{"formula": "Pt5Al", "sg": "P-62m, No. 189", "xc": "r2SCAN+SOC", "N(E) within ~0.4 eV of E_F [states/eV per atom]": 0.852}
{"formula": "SnGe3C2", "sg": "P3m1, No. 156", "case": "neutral Ge vacancy (VGe) (site 1 of 3), 24-atom supercell, elemental reference states", "xc": "WC", "remark": "doubtful: it includes the strain energy of another functional's geometry", "defect formation energy [eV]": 0.35}
{"formula": "Ti6Al2N", "sg": "P-3m1, No. 164", "case": "Al-site Ge (GeAl), 1 out of 6", "xc": "BEEF-vdW", "remark": "doubtful: it includes the strain energy of another functional's geometry", "ΔE_sub [eV]": -0.44}
{"formula": "Ni6ZnSn", "sg": "P-6m2, No. 187", "case": "neutral antisite Zn on the Ni sublattice (ZnNi) (site 2 of 2), 24-atom host supercell", "xc": "HISS", "N(E) within ~0.4 eV of E_F [states/eV per atom]": 0.231, "maximum site-projected spin moment [μB]": 0.928}
{"formula": "Rb2VF2Cl4", "sg": "C2/m, No. 12", "case": "Cl-site S (S_Cl) (site 1 of 2), 1 out of 16", "xc": "PBEsol", "remark": "doubtful", "calculated largest gap near E_F [eV]": 0.637}
{"formula": "L10 PtMn", "case": "Mn-site Nb (NbMn), 1 out of 16", "xc": "r2SCAN", "remark": "doubtful: the run may have ended in a false, metastable or unconverged electronic or spin state", "N(E) within ~0.4 eV of E_F [states/eV per atom]": 0.373}
{"formula": "La2Sc2BiSb", "sg": "I4mm, No. 107", "xc": "PET-OMat-S (machine-learned potential)", "average volume per atom [Å³ per atom]": 29.6}
{"formula": "CoPt (100) surface", "sg": "P4/nmm, No. 129", "case": "10.7-Å-thick slab", "xc": "PBEsol", "N(E) within ~0.2 eV of E_F [states/eV per atom]": 1.010, "spin polarization near E_F [%]": -45.75, "maximum site-projected spin moment [μB]": 2.011}